Simulation summary

r²SCAN+rVV10 run on MgZnNiPtS4 in P4/nmm (remark: the magnetic order is undecided) finished: maximum magnetic moment on an individual atom = 0.70 μB, saturation magnetic polarisation J_s = 0.07 T, magnitude of the spin polarization at the Fermi level = 1 %, energy advantage of parallel spin alignment over the best alternative arrangement = 0.0 meV per magnetic atom
r²SCAN run on MnCoPb2Cs4F12 in #5 finished: E(lowest non-altermagnetic order) − E(lowest altermagnetic order) = 1.3 meV per magnetic atom, avg. altermagnetic splitting ΔE_avg = 0.014 eV, maximum altermagnetic spin splitting = 0.25 eV
HSE06 run on Ba2NbMoO6 in Fm-3m finished: computed E_gap = 1.0 eV
r²SCAN run on CuBa5C2O2 in #12 finished: average volume per atom = 27 Å³/atom
r²SCAN+U+rVV10 run on V2ZrO5 in #63 finished: average volume per atom = 12 Å³/atom
r²SCAN+DMFT at 600 K with a fixed double counting run on V2Ir3O10 in #136, double counting: fixed, bands: r2scan, kelvin: 600 finished: magnetic-ion contribution to the states at the poorer edge of the DMFT gap (0 if there is no gap or a wide band sets it) = 0.00 %
r²SCAN run on Pd11Ni2Sr5 in #166, (01-12) face finished: surface energy γ = 1.1 J/m^2
r²SCAN run on Rh2Ac5 in #15, (311) face finished: surface energy γ = 0.7 J/m^2
the RPA on formation and cohesion (on r²SCAN's orbitals) run on AlNi6Si in #123 finished: RPA energy of formation ΔE_f = -0.38 eV/atom, cohesive energy in the random-phase approximation = 4.53 eV/atom
r²SCAN+rVV10 run on SnSiF in C2/m finished: ΔH_f = -1.3 eV/atom
r²SCAN run on MgTiNb2 in P4/nmm finished: ΔH_f = 0.0 eV/atom
PBEsol+DMFT at 600 K with a fixed double counting, paramagnetic run on AlGa6Mn6Si5 in #99, double counting: fixed, bands: pbesol, kelvin: 600 finished: computed paramagnetic-phase band gap from dynamical mean-field theory = 0.0 eV, effective mass enhancement from dynamical mean-field theory = 2.58, DMFT electronic specific heat coefficient per formula unit = 28.7 mJ/(mol K²), max. long-lived local moment m_z (DMFT, PM phase) = 1.41 μB, largest instantaneous local magnetic moment along one axis from DMFT = 2.35 μB
r²SCAN+rVV10 run on Mn3GeTe in P4/nmm finished: B_0 = 33 GPa
PBEsol run on Ir5Ta4As5 in #82, (231) face (remark: may be polar) finished: surface energy γ = 2.0 J/m^2
r²SCAN run on BaLaO2 in P21/m finished: magnetic moment = 0.0 μB per atom
r²SCAN run on PtHf3C2 in #12 finished: ΔH_f = -1.1 eV/atom
PET-OMat, harmonic, on a structure that the potential relaxed and DFT didn't run on FeK4Te3 in #15 finished: lowest Γ-point optical phonon frequency from a machine-learned potential (negative if imaginary) = -20 1/cm, ML-potential frequency of the top Gamma-point phonon excluding the LO shift = 199 1/cm, phonon ω_min over cell-doubling q (ML potential, < 0 if imaginary) = -20 1/cm, wavenumber of the largest imaginary mode from a machine-learned force field (written as negative, 0 if absent) = -20 1/cm, highest phonon wavenumber calculated with a machine-learning force field = 199 1/cm
r²SCAN run on MoCrB4 in P3m1 finished: ΔH_f = -0.4 eV/atom
vdW-DF-cx run on GeTe in #160 finished: ΔH_f = 0.1 eV/atom [experimental value: GeTe (trigonal, R3m): formation enthalpy = -48.5 kJ/mol (298 K)]
r²SCAN+U run on ScNi2BiO6 in #146 finished: computed direct gap E_g^dir = 1.28 eV
G0W0 with the Bethe-Salpeter equation (from r²SCAN) run on VK3O4 in #121 (remark: estimated for the indirect exciton, with the direct one at 3.94 eV) finished: computed G0W0+BSE optical gap = 3.72 eV
r²SCAN+rVV10 run on Bi3GaAg3Sc in #25 finished: ΔH_f = -0.1 eV/atom
r²SCAN run on GaZn4Mn4 in #139 finished: density ρ = 7.18 g cm⁻³, decomposition energy (negative if stable) = 23 meV atom⁻¹, energy of cohesion = 2.52 eV/atom, density of states at the Fermi level = 0.43 per eV per atom
r²SCAN run on Bi4HgAu5Cs5 in #13 finished: average volume per atom = 42 Å³/atom